Computed values

At the scalar-relativistic r2SCAN level, a free pair of neutral neon and indium atoms (lowest state found, referenced to the free atoms) (remark: not checked against measurements) shows an interaction potential at an internuclear distance of 1.8 Å of 2.729 eV, an interaction potential at an internuclear distance of 2 Å of 1.270 eV, an interaction potential at an internuclear distance of 2.2 Å of 0.600 eV, an interaction potential at an internuclear distance of 2.4 Å of 0.279 eV, an interaction potential at an internuclear distance of 2.6 Å of 0.123 eV and an interaction potential at an internuclear distance of 2.8 Å of 0.048 eV.
At the scalar-relativistic MP2 level, a free pair of neutral bromine and tin atoms (lowest state found, referenced to the free atoms) (remark: not checked against measurements) shows an interaction potential at an internuclear distance of 0.9 Å of 326.9 eV, an interaction potential at an internuclear distance of 1 Å of 204.7 eV, an interaction potential at an internuclear distance of 1.1 Å of 131.9 eV, an interaction potential at an internuclear distance of 1.2 Å of 86.78 eV, an interaction potential at an internuclear distance of 1.3 Å of 57.62 eV and an interaction potential at an internuclear distance of 1.4 Å of 38.04 eV.
According to scalar-relativistic ωB97M-V, a free pair of neutral sulfur and iridium atoms (lowest state found, referenced to the free atoms) (remark: not checked against measurements; lacks spin-orbit coupling, which matters here) has an interaction potential at an internuclear distance of 1.6 Å of 1.420 eV, an interaction potential at an internuclear distance of 1.8 Å of -2.876 eV and an interaction potential at an internuclear distance of 2 Å of -4.178 eV.
According to scalar-relativistic ωB97M-V, a free pair of neutral krypton and strontium atoms (lowest state found, referenced to the free atoms) (remark: not checked against measurements) has an interaction potential at an internuclear distance of 0.3 Å of 8700.4 eV, an interaction potential at an internuclear distance of 0.35 Å of 5868.4 eV, an interaction potential at an internuclear distance of 0.4 Å of 4067.7 eV, an interaction potential at an internuclear distance of 0.45 Å of 2942.1 eV, an interaction potential at an internuclear distance of 0.5 Å of 2193.7 eV and an interaction potential at an internuclear distance of 0.6 Å of 1179.8 eV.
At the scalar-relativistic MP2 level, a free pair of neutral manganese and tungsten atoms (lowest state found, referenced to the free atoms) (remark: not checked against measurements) shows an interaction potential at an internuclear distance of 0.9 Å of 206.7 eV.
According to scalar-relativistic r2SCAN, a free pair of neutral beryllium and vanadium atoms (lowest state found, referenced to the free atoms) (remark: not checked against measurements) has an interaction potential at an internuclear distance of 0.07 Å of 11606.3 eV, an interaction potential at an internuclear distance of 0.1 Å of 6850.3 eV, an interaction potential at an internuclear distance of 0.125 Å of 4821.3 eV, an interaction potential at an internuclear distance of 0.15 Å of 3568.3 eV, an interaction potential at an internuclear distance of 0.2 Å of 2126.8 eV and an interaction potential at an internuclear distance of 0.25 Å of 1345.4 eV.
According to scalar-relativistic LDA, a free pair of neutral helium and bromine atoms (lowest state found, referenced to the free atoms) (remark: not checked against measurements) has an interaction potential at an internuclear distance of 0.7 Å of 61.06 eV, an interaction potential at an internuclear distance of 0.8 Å of 37.54 eV, an interaction potential at an internuclear distance of 0.9 Å of 24.18 eV, an interaction potential at an internuclear distance of 1 Å of 16.30 eV, an interaction potential at an internuclear distance of 1.1 Å of 11.09 eV and an interaction potential at an internuclear distance of 1.2 Å of 7.584 eV.
According to scalar-relativistic MP2, a free pair of neutral rubidium and antimony atoms (lowest state found, referenced to the free atoms) (remark: not checked against measurements) has an interaction potential at an internuclear distance of 0.4 Å of 5290.9 eV, an interaction potential at an internuclear distance of 0.45 Å of 3747.2 eV, an interaction potential at an internuclear distance of 0.5 Å of 2746.4 eV, an interaction potential at an internuclear distance of 0.6 Å of 1588.4 eV, an interaction potential at an internuclear distance of 0.7 Å of 961.6 eV and an interaction potential at an internuclear distance of 0.8 Å of 583.8 eV.
At the scalar-relativistic Hartree-Fock level, a free pair of neutral helium and molybdenum atoms (lowest state found, referenced to the free atoms) (remark: not checked against measurements) shows an interaction potential at an internuclear distance of 0.07 Å of 9958.9 eV, an interaction potential at an internuclear distance of 0.1 Å of 5815.6 eV, an interaction potential at an internuclear distance of 0.125 Å of 4025.9 eV, an interaction potential at an internuclear distance of 0.15 Å of 2917.5 eV, an interaction potential at an internuclear distance of 0.2 Å of 1701.6 eV and an interaction potential at an internuclear distance of 0.25 Å of 1104.9 eV.
According to scalar-relativistic MP2, a free pair of neutral calcium and silver atoms (lowest state found, referenced to the free atoms) (remark: not checked against measurements) has an interaction potential at an internuclear distance of 2.2 Å of -0.116 eV and an interaction potential at an internuclear distance of 2.4 Å of -0.851 eV.
At the scalar-relativistic PBE0 level, a free pair of neutral magnesium and chromium atoms (lowest state found, referenced to the free atoms) (remark: not checked against measurements) shows an interaction potential at an internuclear distance of 1 Å of 64.21 eV, an interaction potential at an internuclear distance of 1.1 Å of 42.08 eV, an interaction potential at an internuclear distance of 1.2 Å of 28.12 eV, an interaction potential at an internuclear distance of 1.3 Å of 19.41 eV, an interaction potential at an internuclear distance of 1.4 Å of 13.64 eV and an interaction potential at an internuclear distance of 1.5 Å of 9.747 eV.
According to scalar-relativistic r2SCAN, a free pair of neutral argon and xenon atoms (lowest state found, referenced to the free atoms) (remark: this method missed its lab check on noble gases' repulsion below 80 eV) has an interaction potential at an internuclear distance of 1.2 Å of 95.10 eV, an interaction potential at an internuclear distance of 1.3 Å of 67.84 eV, an interaction potential at an internuclear distance of 1.4 Å of 48.95 eV, an interaction potential at an internuclear distance of 1.5 Å of 36.20 eV, an interaction potential at an internuclear distance of 1.6 Å of 27.27 eV and an interaction potential at an internuclear distance of 1.8 Å of 15.65 eV.
According to scalar-relativistic PBE0, a free pair of neutral copper and cadmium atoms (lowest state found, referenced to the free atoms) (remark: not checked against measurements) has an interaction potential at an internuclear distance of 0.7 Å of 631.0 eV, an interaction potential at an internuclear distance of 0.8 Å of 384.1 eV, an interaction potential at an internuclear distance of 0.9 Å of 241.9 eV, an interaction potential at an internuclear distance of 1 Å of 154.9 eV, an interaction potential at an internuclear distance of 1.1 Å of 99.91 eV and an interaction potential at an internuclear distance of 1.2 Å of 63.90 eV.
According to scalar-relativistic PBE0, a free pair of neutral oxygen and lanthanum atoms (lowest state found, referenced to the free atoms) (remark: not checked against measurements) has an interaction potential at an internuclear distance of 0.2 Å of 8121.2 eV, an interaction potential at an internuclear distance of 0.25 Å of 4988.0 eV, an interaction potential at an internuclear distance of 0.3 Å of 3292.1 eV, an interaction potential at an internuclear distance of 0.4 Å of 1627.4 eV, an interaction potential at an internuclear distance of 0.45 Å of 1173.0 eV and an interaction potential at an internuclear distance of 0.5 Å of 859.9 eV.
According to scalar-relativistic PBE0, a free pair of neutral krypton and rhodium atoms (lowest state found, referenced to the free atoms) (remark: not checked against measurements) has an interaction potential at an internuclear distance of 0.7 Å of 786.6 eV, an interaction potential at an internuclear distance of 0.8 Å of 487.7 eV, an interaction potential at an internuclear distance of 0.9 Å of 302.8 eV, an interaction potential at an internuclear distance of 1 Å of 187.5 eV, an interaction potential at an internuclear distance of 1.1 Å of 117.6 eV and an interaction potential at an internuclear distance of 1.2 Å of 74.79 eV.
According to scalar-relativistic r2SCAN, a free pair of neutral tin and xenon atoms (lowest state found, referenced to the free atoms) (remark: not checked against measurements) has an interaction potential at an internuclear distance of 2.4 Å of 1.765 eV, an interaction potential at an internuclear distance of 2.6 Å of 0.684 eV, an interaction potential at an internuclear distance of 2.8 Å of 0.176 eV, an interaction potential at an internuclear distance of 3 Å of -0.042 eV and an interaction potential at an internuclear distance of 3.25 Å of -0.125 eV.
At the scalar-relativistic MP2 level, a free pair of neutral oxygen and iron atoms (lowest state found, referenced to the free atoms) (remark: not checked against measurements) shows an interaction potential at an internuclear distance of 0.4 Å of 848.1 eV, an interaction potential at an internuclear distance of 0.45 Å of 598.6 eV, an interaction potential at an internuclear distance of 0.5 Å of 418.5 eV, an interaction potential at an internuclear distance of 0.6 Å of 210.5 eV, an interaction potential at an internuclear distance of 0.7 Å of 111.0 eV and an interaction potential at an internuclear distance of 0.8 Å of 60.97 eV.
According to scalar-relativistic LDA, an isolated pair of neutral Tc and Hg atoms (lowest electronic state found, relative to the separate atoms) (remark: not checked against measurements) has an interaction potential at an internuclear distance of 0.4 Å of 7797.4 eV, an interaction potential at an internuclear distance of 0.45 Å of 5429.5 eV, an interaction potential at an internuclear distance of 0.5 Å of 3874.2 eV, an interaction potential at an internuclear distance of 0.6 Å of 2125.6 eV, an interaction potential at an internuclear distance of 0.7 Å of 1232.5 eV and an interaction potential at an internuclear distance of 0.8 Å of 726.2 eV.
According to scalar-relativistic ωB97M-V, a free pair of neutral tungsten and thallium atoms (lowest state found, referenced to the free atoms) (remark: not checked against measurements) has an interaction potential at an internuclear distance of 1 Å of 339.1 eV and an interaction potential at an internuclear distance of 1.1 Å of 216.1 eV.
At the scalar-relativistic MP2 level, an isolated pair of neutral He and Xe atoms (lowest electronic state found, relative to the separate atoms) (remark: the same calculation in r2SCAN missed its lab check on noble gases' repulsion below 80 eV) shows an interaction potential at an internuclear distance of 0.45 Å of 361.2 eV, an interaction potential at an internuclear distance of 0.5 Å of 278.7 eV, an interaction potential at an internuclear distance of 0.6 Å of 171.3 eV, an interaction potential at an internuclear distance of 0.7 Å of 108.0 eV, an interaction potential at an internuclear distance of 0.8 Å of 69.98 eV and an interaction potential at an internuclear distance of 0.9 Å of 47.10 eV.
At the scalar-relativistic PBE0 level, an isolated pair of neutral Br and Sr atoms (lowest electronic state found, relative to the separate atoms) (remark: not checked against measurements) shows an interaction potential at an internuclear distance of 1.3 Å of 58.99 eV, an interaction potential at an internuclear distance of 1.4 Å of 40.93 eV, an interaction potential at an internuclear distance of 1.5 Å of 28.35 eV, an interaction potential at an internuclear distance of 1.6 Å of 18.93 eV, an interaction potential at an internuclear distance of 1.8 Å of 7.252 eV and an interaction potential at an internuclear distance of 2 Å of 1.166 eV.
At the scalar-relativistic MP2 level, a free pair of neutral potassium and silver atoms (lowest state found, referenced to the free atoms) (remark: not checked against measurements) shows an interaction potential at an internuclear distance of 0.3 Å of 6244.5 eV, an interaction potential at an internuclear distance of 0.35 Å of 4238.7 eV, an interaction potential at an internuclear distance of 0.4 Å of 2961.5 eV, an interaction potential at an internuclear distance of 0.45 Å of 2140.8 eV, an interaction potential at an internuclear distance of 0.5 Å of 1588.6 eV and an interaction potential at an internuclear distance of 0.6 Å of 928.1 eV.
According to scalar-relativistic MP2, a free pair of neutral iron and selenium atoms (lowest state found, referenced to the free atoms) (remark: not checked against measurements) has an interaction potential at an internuclear distance of 0.9 Å of 168.5 eV, an interaction potential at an internuclear distance of 1.1 Å of 60.54 eV, an interaction potential at an internuclear distance of 1.2 Å of 36.31 eV, an interaction potential at an internuclear distance of 1.5 Å of 6.946 eV, an interaction potential at an internuclear distance of 1.6 Å of 3.175 eV and an interaction potential at an internuclear distance of 1.8 Å of -0.898 eV.
According to scalar-relativistic LDA, a free pair of neutral lithium and osmium atoms (lowest state found, referenced to the free atoms) (remark: not checked against measurements) has an interaction potential at an internuclear distance of 0.4 Å of 707.4 eV, an interaction potential at an internuclear distance of 0.45 Å of 505.6 eV, an interaction potential at an internuclear distance of 0.5 Å of 367.8 eV and an interaction potential at an internuclear distance of 0.6 Å of 204.4 eV.